crystal; space group; functional; remark; E_f [eV per atom]
Cu2 Ge1 Hg1 S2 Te2; Fmm2; hybrid DFT (HSE06); -; -0.27
S1 Se1 Sn1 Zn1; R-3m; hybrid DFT (HSE06); -; -0.43
C1 O5 Zr6; P4/mmm; SevenNet-l3i5 (machine-learned potential); -; -2.06
intermetallic Zn3GaAl; P63mc; PET-OMat-S (machine-learned potential); -; 0.02
MgCdHg2Te4 (magnesium cadmium mercury telluride); Cm; MACE-MPA-0 (machine-learned potential); -; -0.44
Zn2PSe4; I-42m; SevenNet-l3i5 (machine-learned potential); -; -0.34
Ba3 Cd1 Pd3 Si2 Zn3; Cm; N12; -; -0.38
intermetallic Hf2Nb3Pt; R-3m; DFT-PBEsol; -; -0.35
intermetallic Sr2ZnIn3; Cm; hybrid DFT (HSE06); doubtful: it includes the strain energy of another functional's geometry; -0.47
Mg1 P3 Sb1 Sn2 Zn1; P1; hybrid DFT (HSE06); -; -0.25
CdHg4Zn3Te8 (cadmium mercury zinc telluride); R3m; DFT (r2SCAN); -; -0.36
CaBiSe3 (calcium bismuth selenide); C2/m; DFT (r2SCAN); -; -0.97